{"compound": "FeNaCs₂Br₆", "space_group": "Fm3̄m, #225", "method": "M06-SX", "remark": "not the ground state", "calculated band gap Eg [eV]": 2.78}